| compound | symmetry | method | mean atomic volume [Å3/atom] |
|---|---|---|---|
| monoclinic AlGaIn2N4 | #5 | PET-OMat-S (machine-learned potential) | 13 |